Computed values

SnCa6SiNF (space group F-43m, No. 216) / r2SCAN (remark: doubtful: the cell and its end members may not have kept one structure) / mixing energy relative to Ca6Sn2NF and Ca6Si2NF in the Fm-3m structure 5.663 meV per atom